{"compound": "MgScAlTe4", "space_group": "I-4", "system": "+1% uniaxial strain along [110]", "method": "PBEsol", "conduction-band effective mass [mₑ]": 0.51}
{"compound": "PbCdSSe", "space_group": "Cm, no. 8", "method": "PBEsol0", "calculated Eg (direct) [eV]": 2.303}
{"compound": "AgSnGaF₆", "space_group": "P3, no. 143", "system": "+1.5% biaxial strain in the (0001) plane, other dimensions held", "method": "HSE06", "calculated Eg (direct) [eV]": 5.270}
{"compound": "TiPdSi", "space_group": "Pnma, no. 62", "method": "HSE06", "formation energy from the elements [eV/atom]": -0.96}
{"compound": "CdSnO2", "space_group": "Pmm2", "system": "at 8 GPa", "method": "SCAN+rVV10", "remark": "doubtful", "hole effective mass (harmonic mean over directions) [mₑ]": 0.380}
{"compound": "VCrPt₆", "space_group": "P-6m2, no. 187", "method": "r²SCAN", "volumetric mass density [g/cc]": 17.90, "cell length a [Å]": 5.491, "unit cell dimension c [Å]": 4.525, "mean bond length between the V site and its 12 nearest neighbours [Å]": 2.748}
{"compound": "K₂Au", "space_group": "P6/mmm, no. 191", "method": "rMS-RPBEl", "V/N [Å³/atom]": 38.1}
{"compound": "Sr₄BiBr₅", "space_group": "C2/m, no. 12", "method": "PBEsol", "frequency of the lowest Γ-point optical mode (negative values denote imaginary frequencies) [cm-1]": 26.18}